r2SCAN predicts that substitutional Al in Si (net charge -1 e) (remark: such values missed their lab check; one k-point can split like atoms by about 0.3 eV; the frozen core may make Si's shifts 10 to 20% too large) has an initial-state Si 2p core-level binding-energy shift relative to the perfect crystal, averaged over 4 atoms 2.4 Å from the defect center of -0.85 eV and an initial-state Si 2p core-level binding-energy shift relative to the perfect crystal, averaged over 11 atoms 3.9 Å from the defect center of -0.33 eV.